When gaseous As(NEt2)2(OH)⁻ (doublet, anion of: bis(diethylamino)(hydroxy)arsine) is calculated with ωB97X-D3(BJ) (remark: the ion is at best metastable), the highest Hirshfeld spin population on one diethylamido ligand is 0.15 and the Hirshfeld spin density on the hydroxide ligand is 0.11.